Calculated properties

Compound	Symmetry	System	Theory	Volume [Å³ per atom]
Ni$_2$Cu$_4$Al$_9$	P$\bar{3}$m1	pressure: 15 GPa	PBEsol	12.9